amorphous Ga2O3, O atom (bonded to 4 Ga; 3.87 Å from the defect) at an O vacancy (charge +2; the missing O was bonded to 3 Ga; nearest metals Ga at 1.6 Å, Ga at 2.1 Å, Ga at 2.2 Å, Ga at 3.1 Å and Ga at 3.3 Å) / r2SCAN (remark: not checked against measurements; a learned potential made the glass; includes a lasting rearrangement of the glass; without the cell's charged background, about 0.2 eV higher per unit of positive charge; with the core hole its sign may differ) / initial-state ΔBE(O 1s) vs. the O mean in the defect-free film: 0.32 eV / initial-state O 1s core-level shift (CLS) from the same atom's binding energy in the pristine structure: -0.34 eV
amorphous Ga-Zn oxide (Ga:Zn = 2:1), O atom (bonded to 2 Ga and 2 Zn; to 2 Ga and 1 Zn without the defect; 2.59 Å from the defect) at an O vacancy (charge 0; the missing O was bonded to 2 Ga and 1 Zn; nearest metals Ga at 1.4 Å, Ga at 1.6 Å, Zn at 2.4 Å, Ga at 3.1 Å and Ga at 3.3 Å) / r2SCAN (remark: not checked against measurements; a learned potential made the glass; with the core hole its sign may differ) / initial-state ΔBE(O 1s) vs. the O mean in the defect-free film: 0.73 eV / initial-state O 1s core-level shift (CLS) from the same atom's binding energy in the pristine structure: 0.31 eV
amorphous InGaZnO4 cooled from the melt at 3 K/ps, O atom (bonded to 1 In and 2 Ga; 3.41 Å from the defect) at an O vacancy holding one H (charge +1; as H on metal; the missing O was bonded to 1 In, 1 Ga and 1 Zn; nearest metals Zn at 1.8 Å, In at 2.0 Å, Ga at 2.5 Å, Ga at 3.3 Å and In at 3.7 Å) / r2SCAN (remark: not checked against measurements; a learned potential made the glass; without the cell's charged background, about 0.2 eV higher per unit of positive charge; with the core hole its sign may differ) / initial-state ΔBE(O 1s) vs. the O mean in the defect-free film: 0.32 eV / initial-state O 1s core-level shift (CLS) from the same atom's binding energy in the pristine structure: -0.18 eV
amorphous Ga-Zn-O with Ga:Zn = 1:2, O atom (bonded to 1 Ga and 3 Zn; 3.13 Å from the defect) at an O vacancy holding one H (charge -1; as H on metal; the missing O was bonded to 1 Ga and 2 Zn; nearest metals Zn at 1.3 Å, Zn at 2.0 Å, Ga at 2.7 Å, Ga at 3.2 Å and Ga at 3.4 Å) / r2SCAN (remark: not checked against measurements; a learned potential made the glass; metals trap two of the electrons, and in HSE06 such forms are almost never as stable as charge +1; without the cell's charged background, about 0.2 eV higher per unit of positive charge; with the core hole its sign may differ) / initial-state ΔBE(O 1s) vs. the O mean in the defect-free film: 0.47 eV / initial-state O 1s core-level shift (CLS) from the same atom's binding energy in the pristine structure: -0.01 eV
a-In–Ga–Zn–O with cation ratio In:Ga:Zn = 2:3:1, O atom (bonded to 2 In and 2 Ga; 2.60 Å from the defect) at an O vacancy holding two H (charge 0; as two H on metals; the missing O was bonded to 1 In and 2 Ga; nearest metals Ga at 1.8 Å, In at 2.2 Å, Ga at 2.4 Å, Ga at 3.4 Å and Ga at 3.8 Å) / r2SCAN (remark: not checked against measurements; a learned potential made the glass; with the core hole its sign may differ) / initial-state ΔBE(O 1s) vs. the O mean in the defect-free film: 0.10 eV / initial-state O 1s core-level shift (CLS) from the same atom's binding energy in the pristine structure: -0.35 eV
amorphous In-Ga-O with In:Ga = 2:1, O atom (bonded to 3 In and 1 Ga; 3.83 Å from the defect) at an O vacancy (charge +2; the missing O was bonded to 3 In; nearest metals In at 2.3 Å, In at 2.6 Å, Ga at 2.9 Å, In at 3.3 Å and Ga at 3.4 Å) / r2SCAN (remark: not checked against measurements; a learned potential made the glass; without the cell's charged background, about 0.2 eV higher per unit of positive charge; with the core hole its sign may differ) / initial-state ΔBE(O 1s) vs. the O mean in the defect-free film: 0.08 eV / initial-state O 1s core-level shift (CLS) from the same atom's binding energy in the pristine structure: 0.04 eV
amorphous In-Zn-O with In:Zn = 1:2, O atom (bonded to 1 In and 3 Zn; 2.86 Å from the defect) at an O vacancy holding two H (charge +2; as one H on metal and a hydroxyl; the missing O was bonded to 2 In and 1 Zn; nearest metals Zn at 1.9 Å, In at 2.0 Å, In at 2.0 Å, In at 3.2 Å and Zn at 3.9 Å) / r2SCAN (remark: not checked against measurements; a learned potential made the glass; without the cell's charged background, about 0.2 eV higher per unit of positive charge; with the core hole its sign may differ) / initial-state ΔBE(O 1s) vs. the O mean in the defect-free film: -0.44 eV / initial-state O 1s core-level shift (CLS) from the same atom's binding energy in the pristine structure: 0.08 eV
amorphous In-Zn-O with In:Zn = 2:1, O atom (bonded to 1 In and 2 Zn; 3.54 Å from the defect) at interstitial H (charge -1; as a hydroxyl; nearest metals In at 2.2 Å, In at 2.5 Å, Zn at 2.5 Å, In at 2.9 Å and Zn at 3.2 Å) / r2SCAN (remark: not checked against measurements; a learned potential made the glass; it may ionize in a larger cell; metals trap two of the electrons, and in HSE06 such forms are almost never as stable as charge +1; without the cell's charged background, about 0.2 eV higher per unit of positive charge; with the core hole its sign may differ) / initial-state ΔBE(O 1s) vs. the O mean in the defect-free film: -0.73 eV / initial-state O 1s core-level shift (CLS) from the same atom's binding energy in the pristine structure: 0.08 eV
amorphous Ga-Zn-O with Ga:Zn = 5:1, O atom (bonded to 2 Ga and 1 Zn; 3.48 Å from the defect) at interstitial H (charge -1; as H on metal; nearest metals Ga at 1.6 Å, Ga at 1.6 Å, Ga at 2.9 Å, Ga at 3.0 Å and Ga at 3.3 Å) / r2SCAN (remark: not checked against measurements; a learned potential made the glass; usually not the lowest form at this charge; without the cell's charged background, about 0.2 eV higher per unit of positive charge; with the core hole its sign may differ) / initial-state ΔBE(O 1s) vs. the O mean in the defect-free film: 0.02 eV / initial-state O 1s core-level shift (CLS) from the same atom's binding energy in the pristine structure: 0.34 eV
amorphous In-Ga-Zn oxide (In:Ga:Zn = 2:1:3), O atom (bonded to 1 In and 2 Ga; 3.28 Å from the defect) at interstitial H (charge +1; as a hydroxyl; nearest metals Zn at 2.4 Å, Zn at 2.5 Å, Zn at 2.6 Å, Ga at 2.9 Å and Zn at 3.2 Å) / r2SCAN (remark: not checked against measurements; a learned potential made the glass; includes a lasting rearrangement of the glass; without the cell's charged background, about 0.2 eV higher per unit of positive charge; with the core hole its sign may differ) / initial-state ΔBE(O 1s) vs. the O mean in the defect-free film: 0.20 eV / initial-state O 1s core-level shift (CLS) from the same atom's binding energy in the pristine structure: 0.10 eV
a-In–Ga–Zn–O with cation ratio In:Ga:Zn = 1:4:1, O atom (bonded to 2 Ga and 1 Zn; 3.66 Å from the defect) at an O vacancy holding two H (charge 0; as two H on metals; the missing O was bonded to 3 Ga; nearest metals Ga at 2.1 Å, Ga at 2.3 Å, Ga at 2.9 Å, Zn at 3.0 Å and Ga at 3.2 Å) / r2SCAN (remark: not checked against measurements; a learned potential made the glass; includes a lasting rearrangement of the glass; with the core hole its sign may differ) / initial-state ΔBE(O 1s) vs. the O mean in the defect-free film: -0.35 eV / initial-state O 1s core-level shift (CLS) from the same atom's binding energy in the pristine structure: -0.18 eV
a-In–Ga–Zn–O with cation ratio In:Ga:Zn = 5:1:3, O atom (bonded to 2 In, 1 Ga and 1 Zn; 2.46 Å from the defect) at an O vacancy with one H 3.0 Å away (charge -1; as H on metal; the missing O was bonded to 1 Ga and 2 Zn; the metals nearest to the vacant site are Ga at 1.6 Å, Zn at 1.7 Å, Zn at 2.0 Å, Zn at 3.0 Å and Zn at 3.2 Å) / r2SCAN (remark: not checked against measurements; a learned potential made the glass; it may ionize in a larger cell; metals trap two of the electrons, and in HSE06 such forms are almost never as stable as charge +1; without the cell's charged background, about 0.2 eV higher per unit of positive charge; with the core hole its sign may differ) / initial-state ΔBE(O 1s) vs. the O mean in the defect-free film: -0.02 eV / initial-state O 1s core-level shift (CLS) from the same atom's binding energy in the pristine structure: 0.01 eV
amorphous In-Ga-O with In:Ga = 1:5, O atom (bonded to 3 Ga; 3.28 Å from the defect) at an O vacancy (charge 0; the missing O was bonded to 1 In and 2 Ga; nearest metals In at 1.8 Å, Ga at 1.8 Å, Ga at 3.0 Å, Ga at 3.1 Å and Ga at 3.5 Å) / r2SCAN (remark: not checked against measurements; a learned potential made the glass; with the core hole its sign may differ) / initial-state ΔBE(O 1s) vs. the O mean in the defect-free film: 0.01 eV / initial-state O 1s core-level shift (CLS) from the same atom's binding energy in the pristine structure: -0.05 eV
a-In–Ga–Zn–O with cation ratio In:Ga:Zn = 3:2:1, O atom (bonded to 2 In and 1 Ga; 2.57 Å from the defect) at interstitial H (charge -1; as H on metal; nearest metals Zn at 1.7 Å, In at 2.0 Å, Ga at 3.0 Å, In at 3.3 Å and Zn at 3.4 Å) / r2SCAN (remark: not checked against measurements; a learned potential made the glass; usually not the lowest form at this charge; includes a lasting rearrangement of the glass; without the cell's charged background, about 0.2 eV higher per unit of positive charge; with the core hole its sign may differ) / initial-state ΔBE(O 1s) vs. the O mean in the defect-free film: 0.11 eV / initial-state O 1s core-level shift (CLS) from the same atom's binding energy in the pristine structure: -0.35 eV
amorphous Ga-Zn-O with Ga:Zn = 1:1, O atom (bonded to 1 Ga and 2 Zn; 3.24 Å from the defect) at an O vacancy holding two H (charge +2; as one H on metal and a hydroxyl; the missing O was bonded to 2 Ga and 1 Zn; nearest metals Zn at 1.7 Å, Ga at 1.8 Å, Ga at 3.0 Å, Ga at 3.1 Å and Ga at 3.6 Å) / r2SCAN (remark: not checked against measurements; a learned potential made the glass; includes a lasting rearrangement of the glass; without the cell's charged background, about 0.2 eV higher per unit of positive charge; with the core hole its sign may differ) / initial-state ΔBE(O 1s) vs. the O mean in the defect-free film: 0.06 eV / initial-state O 1s core-level shift (CLS) from the same atom's binding energy in the pristine structure: 0.12 eV
amorphous In-Ga-Zn oxide (In:Ga:Zn = 10:1:1), O atom (bonded to 3 In and 1 Zn; 3.63 Å from the defect) at an O vacancy holding two H (charge +2; as one H on metal and a hydroxyl; the missing O was bonded to 2 In and 1 Ga; nearest metals Ga at 1.8 Å, In at 2.0 Å, In at 2.3 Å, In at 3.2 Å and In at 3.5 Å) / r2SCAN (remark: not checked against measurements; a learned potential made the glass; without the cell's charged background, about 0.2 eV higher per unit of positive charge; with the core hole its sign may differ) / initial-state ΔBE(O 1s) vs. the O mean in the defect-free film: -0.19 eV / initial-state O 1s core-level shift (CLS) from the same atom's binding energy in the pristine structure: 0.06 eV
amorphous In-Ga-Zn oxide (In:Ga:Zn = 1:3:2), O atom (bonded to 2 Ga and 1 Zn; 1.67 Å from the defect) at interstitial H (charge +1; as a hydroxyl; nearest metals Ga at 2.4 Å, Ga at 2.5 Å, Ga at 2.5 Å, Zn at 2.6 Å and In at 3.1 Å) / r2SCAN (remark: not checked against measurements; a learned potential made the glass; without the cell's charged background, about 0.2 eV higher per unit of positive charge; with the core hole its sign may differ) / initial-state ΔBE(O 1s) vs. the O mean in the defect-free film: 0.74 eV / initial-state O 1s core-level shift (CLS) from the same atom's binding energy in the pristine structure: 0.60 eV
amorphous In-Ga-Zn oxide (In:Ga:Zn = 1:2:1), O atom (bonded to 1 In, 1 Ga and 1 Zn; 3.17 Å from the defect) at interstitial H (charge -1; as a hydroxyl; nearest metals Zn at 2.2 Å, Ga at 2.2 Å, In at 2.7 Å, Zn at 2.8 Å and Ga at 3.1 Å) / r2SCAN (remark: not checked against measurements; a learned potential made the glass; metals trap two of the electrons, and in HSE06 such forms are almost never as stable as charge +1; without the cell's charged background, about 0.2 eV higher per unit of positive charge; with the core hole its sign may differ) / initial-state ΔBE(O 1s) vs. the O mean in the defect-free film: -0.06 eV / initial-state O 1s core-level shift (CLS) from the same atom's binding energy in the pristine structure: 0.27 eV
amorphous Ga-Zn-O with Ga:Zn = 1:5, O atom (bonded to 2 Ga and 1 Zn; 2.95 Å from the defect) at an O vacancy with one H 2.1 Å away (charge -1; as H on metal; the missing O was bonded to 1 Ga and 2 Zn; the metals nearest to the vacant site are Ga at 1.4 Å, Zn at 1.7 Å, Zn at 1.7 Å, Zn at 2.9 Å and Ga at 3.2 Å) / r2SCAN (remark: not checked against measurements; a learned potential made the glass; metals trap two of the electrons, and in HSE06 such forms are almost never as stable as charge +1; without the cell's charged background, about 0.2 eV higher per unit of positive charge; with the core hole its sign may differ) / initial-state ΔBE(O 1s) vs. the O mean in the defect-free film: 0.04 eV / initial-state O 1s core-level shift (CLS) from the same atom's binding energy in the pristine structure: -0.19 eV
amorphous In-Ga-O with In:Ga = 3:1, O atom (bonded to 4 In; 3.13 Å from the defect) at an O vacancy holding one H (charge +1; as H on metal; the missing O was bonded to 3 In and 1 Ga; nearest metals In at 2.0 Å, In at 2.4 Å, Ga at 2.5 Å, In at 2.6 Å and In at 2.8 Å) / r2SCAN (remark: not checked against measurements; a learned potential made the glass; includes a lasting rearrangement of the glass; without the cell's charged background, about 0.2 eV higher per unit of positive charge; with the core hole its sign may differ) / initial-state ΔBE(O 1s) vs. the O mean in the defect-free film: 0.30 eV / initial-state O 1s core-level shift (CLS) from the same atom's binding energy in the pristine structure: -0.05 eV
amorphous In-Ga-Zn oxide (In:Ga:Zn = 4:2:3), O atom (bonded to 3 In; 3.14 Å from the defect) at an O vacancy with one H 3.7 Å away (charge -1; as H on metal; the missing O was bonded to 1 In, 1 Ga and 2 Zn; the metals nearest to the vacant site are Zn at 1.6 Å, In at 2.0 Å, In at 2.2 Å, Zn at 2.3 Å and Ga at 3.0 Å) / r2SCAN (remark: not checked against measurements; a learned potential made the glass; it may ionize in a larger cell; metals trap two of the electrons, and in HSE06 such forms are almost never as stable as charge +1; without the cell's charged background, about 0.2 eV higher per unit of positive charge; with the core hole its sign may differ) / initial-state ΔBE(O 1s) vs. the O mean in the defect-free film: -0.26 eV / initial-state O 1s core-level shift (CLS) from the same atom's binding energy in the pristine structure: 0.07 eV
amorphous In-Zn-O with In:Zn = 1:5, O atom (bonded to 4 Zn; 2.90 Å from the defect) at interstitial H (charge -1; as H on metal; nearest metals Zn at 1.6 Å, Zn at 1.9 Å, Zn at 2.1 Å, Zn at 3.0 Å and Zn at 3.1 Å) / r2SCAN (remark: not checked against measurements; a learned potential made the glass; usually not the lowest form at this charge; without the cell's charged background, about 0.2 eV higher per unit of positive charge; with the core hole its sign may differ) / initial-state ΔBE(O 1s) vs. the O mean in the defect-free film: -0.03 eV / initial-state O 1s core-level shift (CLS) from the same atom's binding energy in the pristine structure: -0.21 eV
amorphous In-Zn oxide (In:Zn = 5:1), O atom (bonded to 4 In; 3.26 Å from the defect) at an O vacancy (charge 0; the missing O was bonded to 3 In; nearest metals In at 1.6 Å, In at 1.9 Å, In at 2.1 Å, In at 3.6 Å and In at 3.6 Å) / r2SCAN (remark: not checked against measurements; a learned potential made the glass; with the core hole its sign may differ) / initial-state ΔBE(O 1s) vs. the O mean in the defect-free film: -0.12 eV / initial-state O 1s core-level shift (CLS) from the same atom's binding energy in the pristine structure: 0.10 eV
amorphous In-Ga-O with In:Ga = 1:2, O atom (bonded to 1 In and 2 Ga; 3.28 Å from the defect) at an O vacancy holding two H (charge 0; as two H on metals; the missing O was bonded to 3 Ga; nearest metals Ga at 1.9 Å, Ga at 2.3 Å, Ga at 2.7 Å, Ga at 3.0 Å and Ga at 3.3 Å) / r2SCAN (remark: not checked against measurements; a learned potential made the glass; includes a lasting rearrangement of the glass; with the core hole its sign may differ) / initial-state ΔBE(O 1s) vs. the O mean in the defect-free film: -0.47 eV / initial-state O 1s core-level shift (CLS) from the same atom's binding energy in the pristine structure: -0.14 eV